{"formula": "KLi₂SbSe₄", "sg": "I4̄2m, No. 121", "xc": "PBEsol", "Debye temperature from elastic constants [K]": 193.4}
{"formula": "Sn₂BiSbS₅", "sg": "Cm, No. 8", "xc": "PET-OMAD-S+D3(BJ) (machine-learned potential)", "Debye temperature from elastic constants [K]": 216.9}
{"formula": "Sn₂SiGe₃", "sg": "I4̄m2, No. 119", "xc": "PBEsol", "Debye temperature from elastic constants [K]": 295.5}
{"formula": "Pd₃Sb₂", "sg": "Ibam, No. 72", "xc": "PBEsol", "Debye temperature from elastic constants [K]": 227.7}
{"formula": "PtAu", "sg": "Pmmn", "xc": "HSE06", "Debye temperature from elastic constants [K]": 188.2}
{"formula": "Pd₄AuIn", "sg": "C2/m, No. 12", "xc": "PBEsol", "Debye temperature from elastic constants [K]": 266.8}
{"formula": "Sr₃As₂ (strontium arsenide)", "sg": "P3̄m1, No. 164", "xc": "PBEsol", "Debye temperature from elastic constants [K]": 211.8}
{"formula": "TaMo10", "sg": "C2/m", "xc": "PBEsol", "Debye temperature from elastic constants [K]": 449.1}
{"formula": "La₂CoAg", "sg": "P2₁/m, No. 11", "xc": "PBEsol", "Debye temperature from elastic constants [K]": 156.3}
{"formula": "HfPdAu₂", "sg": "Pmmn, No. 59", "xc": "PBEsol", "Debye temperature from elastic constants [K]": 236.7}
{"formula": "CoPtAl₂", "sg": "P4/mmm, No. 123", "xc": "r2SCAN", "Debye temperature from elastic constants [K]": 465.8}
{"formula": "Cs₃Tl₂GaO₆", "sg": "C2/m, No. 12", "xc": "SevenNet-0 (machine-learned potential)", "Debye temperature from elastic constants [K]": 179.8}